| compound | symmetry | theory | conduction-band effective mass [mₑ] |
|---|---|---|---|
| Cu2GaInSe2Te2 | C2, monoclinic | r2SCAN+rVV10 | 0.07 |